HSE06 gives IrVO4 [#109] a maximum atomic magnetic moment μ_max of 0.86 Bohr magnetons and a μ_0M of 0.38 T. r²SCAN gives Os3Te2Se6 [R-3] (remark: the magnetic order is undecided) a maximum atomic magnetic moment μ_max of 0.14 Bohr magnetons, a μ_0M of 0.00 T, an abs((N_↑ − N_↓)/(N_↑ + N_↓)) at E_F of 0.00 % and an energy by which FM order is favored over the best competing order of 0.0 meV per magnetic atom. r²SCAN gives Cs3Nb8O12 [#139] (remark: the magnetic order is undecided) a maximum atomic magnetic moment μ_max of 0.07 Bohr magnetons, a μ_0M of 0.02 T and an abs((N_↑ − N_↓)/(N_↑ + N_↓)) at E_F of 3 %. r²SCAN predicts that Ni12ZnSb3 [#123] (remark: the magnetic order is undecided) has a maximum atomic magnetic moment μ_max of 0.49 Bohr magnetons, a μ_0M of 0.06 T, an abs((N_↑ − N_↓)/(N_↑ + N_↓)) at E_F of 27 % and an energy by which FM order is favored over the best competing order of 1 meV per magnetic atom.